## Ge3P4 [P-43m]
r2SCAN+rVV10 results
mean atomic volume: 20.1 Å^3/atom